* diamond cubic Si (Fd-3m), B migration by the interstitial mechanism, path: the lowest for long-range travel, charge -1: r²SCAN (remark: this method missed its lab check) volume of migration, defined as +∂E_m/∂p 5.5 Å³, minimum ∂E_m/∂ε_biax over orientations, (001) plane, tensile strain positive -192 meV/%, maximum ∂E_m/∂ε_biax over orientations, (001) plane, tensile strain positive 79 meV/%, min. dE_m/dε over orientations (uniaxial stress ∥ [110], tensile ε > 0) -99 meV/%, maximum strain derivative of the migration barrier over orientations, uniaxial stress along [110] (tensile strain positive) 61 meV/%
* CH₂(ads) → CH(ads) + H(ads) on Si-terminated TaSi₂(10-12): optB88-vdW//rev-vdW-DF2 (remark: the same calculation in rev-vdW-DF2 missed its lab check; the surface itself rearranges) barrier height from the adsorbed reactant to the transition state 0.58 eV
* free-standing (110) slab of tetragonal (P42/nmc) HfO₂ with 8 cation layers, indexed on a 3.6 × 3.6 × 5.2 Å cell, in-plane lattice relaxed, with areas as cut, bare: r²SCAN on r²SCAN+rVV10 geometries (remark: not checked against measurements) γ_surf (mean of both faces) 1.81 J m⁻², energy measured from that of the bulk P21/c monoclinic structure 515.1 meV per cation, relative energy of the parent bulk polymorph, referenced to bulk monoclinic P21/c 147.5 meV per cation, absolute vacuum-level difference between the two surfaces 0.02 eV
* SiOCH model surface of methylated a-SiO₂ (2.8 Si-CH₃/nm², 1.4 OH/nm²), dimethylbis(methylcyclopentadienyl)hafnium adsorbed, 1.45 nm² cell: transition-state theory on HSE06-D3(BJ)//r²SCAN+rVV10 (remark: not checked against measurements; one patch of a glass that a learned potential made; the slab may have a lower form) Arrhenius E_a for molecular desorption at 250 °C 0.83 eV, decadic logarithm of the molecular desorption rate constant in s⁻¹ at 150 °C 7.8, decadic logarithm of the molecular desorption rate constant in s⁻¹ at 250 °C 9.7, decadic logarithm of the molecular desorption rate constant in s⁻¹ at 350 °C 11.0, decadic logarithm of the molecular desorption rate constant in s⁻¹ at 450 °C 11.9
* the gas-phase reaction AlH2(MeCp) → AlH + MeCpH, MeCpH: 1-methylcyclopentadiene: RPBE//PBE0-D3(BJ) (remark: not checked against measurements) Δ_rH(298 K) 171.4 kJ/mol
* gas-phase reaction Rh(iPr-amd)(chd) → Rh(iPr-amd) + chd, chd: 1,3-cyclohexadiene, iPr-amd: N,N'-diisopropylacetamidinato: a collision-limit estimate on CCSD(T)//PBE0-D3(BJ) (remark: not checked against measurements; a ground state's spin is unsure) log10(k∞,max/s⁻¹) at 200 °C -17.0, log10(k∞,max/s⁻¹) at 300 °C -10.5, log10(k∞,max/s⁻¹) at 400 °C -5.9
* β-Si₃N₄(0001) with NH₂ and NH coverages of 6.0 and 6.0 nm⁻², band of the scissor of NH2 bonded to Si (3 modes per cell) at the reacting site after the step N-H* + Hf(MeCp)2Me(OMe) → N-Hf(MeCp)2(OMe)* + CH4, 1.5 nm² cell: r²SCAN+rVV10 (remark: such values missed their lab check in r2SCAN+rVV10; the product may have lower forms) intensity-weighted band centre (harmonic) 1524 cm-1, ν̃_harm with H replaced by ²H 1135 cm-1
* indium gallium oxide (amorphous, 3 In per 1 Ga), O atom (bonded to 2 In and 1 Ga; 3.51 Å from the defect) at an O vacancy (charge +2; the missing O was bonded to 1 In and 2 Ga; nearest metals Ga at 2.0 Å, Ga at 2.1 Å, In at 2.2 Å, Ga at 3.2 Å and In at 3.2 Å): r²SCAN (remark: not checked against measurements; a learned potential made the glass; without the cell's charged background, about 0.2 eV higher per unit of positive charge; with the core hole its sign may differ) initial-state ΔBE(O 1s) vs. the O mean in the defect-free film -0.24 eV, O 1s BE shift (initial state only, same atom, defective minus pristine) -0.15 eV
* silyl-transfer reaction RhCl(PF₃)₂ + Si₂H₆ → Rh(SiH₃)(PF₃)₂ + SiH₃Cl in the gas phase: PBE0-D3(BJ)//ωB97X-D3(BJ) (remark: not checked against measurements; a far lower saddle may exist) relative enthalpy ΔH of the singlet TS in step 1 of 2 at 298 K (separated reactants as zero) -93.4 kJ/mol
* an isolated pair of neutral Pd and Pt atoms, lowest electronic state found, head-on collision, by centre-of-mass energy: scalar-relativistic r²SCAN (remark: not checked against measurements; lacks spin-orbit coupling, which matters here) closest-approach distance at 1 eV 1.884 angstrom, closest-approach distance at 3 eV 1.812 angstrom, closest-approach distance at 10 eV 1.660 angstrom, closest-approach distance at 30 eV 1.463 angstrom, closest-approach distance at 100 eV 1.209 angstrom
* InGaZnO₄ (amorphous, 6.9 surface OH per nm²), surface Ga atom (bonded to 3 O, and to O of the adsorbate; 1.1 Å below the adsorbate-free surface's top heavy atom) beside the adsorbed product of the step O-AlMe(OiPr)* + H2O → O-Al(OH)(OiPr)* + CH4 (earlier: AlMe2(OiPr) monomer binds at O-H and loses Me as CH4), coverage 0.86 per nm²: r²SCAN ΔSCF on r²SCAN+rVV10 geometries (remark: its lab check passed, but had no case like this; one small patch, and a learned potential made the glass; the surface is metastable, as it has a lower form; its calibration, in a metal, may not carry over; the product may have lower forms) gallium 2p3/2 ionisation energy referred to the adsorbate-free surface's vacuum level after calibration against a single measured line 1122.55 eV
* ZB gallium monoarsenide, As_Ga-Hᵢ complex, charge +1: r²SCAN (remark: such values missed their lab check; one k-point can split like atoms by about 0.3 eV) initial-state shift in As 3d core-electron binding energy (ΔCEBE) from its perfect-crystal value, for a single atom 0.8 Å from the defect center 0.19 eV, initial-state shift in As 3d core-electron binding energy (ΔCEBE) from its perfect-crystal value, for a single atom 2.3 Å from the defect center 1.42 eV, initial-state chemical shift of the As 3d binding energy with respect to the defect-free host, averaged over 3 atoms located 4.0 Å from the center of the defect 0.74 eV, initial-state chemical shift of the As 3d binding energy with respect to the defect-free host, averaged over 3 atoms located 4.2 Å from the center of the defect 0.12 eV
* otherwise H-passivated Ge(001)-2×1 surface, reaction SiH3* + H* → SiH2* + H2(g) (elimination from an adsorbed fragment; the group's H leaves with the other site's H) at the two atoms of one dimer (Ge-SiH3 and Ge-H), 2.56 nm² cell: r²SCAN+rVV10 zero-point energy correction to the activation energy -0.15 eV
* epitaxial Pd film lattice-matched in plane to bare Ta-terminated θ-TaN(0001): PBEsol (remark: the same calculation in r2SCAN+rVV10 missed its lab check on wetting) layer 1 addition energy per atom, relative to the equilibrium bulk metal (negative: wets) -1.26 eV, energy change per atom on transferring metal from its unstrained bulk to monolayer 2 0.14 eV, energy change per atom on transferring metal from its unstrained bulk to monolayer 3 0.24 eV, change in surface free energy from the first ML at 0 K, with the metal chemical potential set to the bulk metal -2.71 J m⁻², E_b per atom at 1 ML vs. free atoms (positive = bound) 5.70 eV
* CH₃CHC adsorbate on the N/Ti-terminated TiN(100) facet: rev-vdW-DF2 total net Bader charge summed over the adsorbate atoms -0.19 e, work-function difference between the surface with and without the adsorbate, one adsorbate per 1.07 nm² 0.10 eV, highest unscaled harmonic adsorbate frequency ω_max 3006 cm-1
* Rh (Fm-3m), W on Rh's site at the 1/2⟨110⟩ 60° dislocation, Burgers vector 1/2⟨110⟩, line along ⟨110⟩, glide plane (111), one defect per 8.0 Å of line: RPBE on PBEsol geometries (remark: the same calculation in r2SCAN missed its lab check in other metals) segregation energy to the dislocation, sign chosen so that positive means attraction 0.24 eV
* ferroelectric LiTaO3 (R3c), Ga on Ta's site: G₀W₀@r²SCAN + r²SCAN relaxation energies (remark: the carriers may be the host's own; a charge may not be stable; the host's gap is unsure; the carriers probably lie mostly on the host's atoms; a doubtful quasiparticle; not converged with the cell's size; not checked against measurements) charge-state transition level (+4/+3) referenced to the VBM 0.18 eV
* NEt3 adsorbed on bare W(110), coverage 0.88 per nm², intact: r²SCAN+rVV10 (remark: this method missed its lab check) electronic adsorption energy ΔE_ads, exothermic negative -1.39 eV
* dissociative electron attachment to gas-phase CH₂(SiCl₃)₂ forming SiCl₃⁻ and SiCl₃CH₂, parent molecule: bis(trichlorosilyl)methane: CCSD(T)//ωB97X-D3(BJ) (remark: not checked against measurements) thermochemical onset at 0 K 1.07 eV
* wurtzite gallium mononitride (P6₃mc), point defect Si_N, net spin 1 μB at charge 0 and 0 μB at charge -1: HSE06 (remark: from an extrapolated curve; such barriers missed their lab check, and real ones can be far lower) classical hole-capture energy barrier from the crossing of the configuration-coordinate curves, initial charge -1 0.89 eV
* wz-GaN with a cation-site Yb concentration of 8.33%, stress-free, one quasi-random Ga44Yb4N48 cell: PBEsol (remark: not checked against measurements) squared thickness-mode coupling factor k_t² 3.1 %
* CO₂ on O/Ru(10-15) at an O precoverage of 8.9 atoms/nm², 1.35 nm² cell: rev-vdW-DF2 (remark: this method missed its lab check on clean surfaces; the search may have missed a lower arrangement of the layer) adsorbate binding energy (negative = attractive) -0.34 eV
* gas-phase dissociative ionization e⁻ + BCl(OMe) → B(OMe)⁺ + Cl + 2 e⁻: ωB97M-V//ωB97X-D3(BJ) (remark: not checked against measurements) thermochemical onset at 0 K 12.08 eV
* ionizing electron–Hf(NCO)₂ collision in the gas phase that yields the Hf(NCO) cation, a neutral NCO fragment and 2 free electrons: CCSD(T)//ωB97X-D3(BJ) (remark: not checked against measurements) thermochemical onset at 0 K 12.19 eV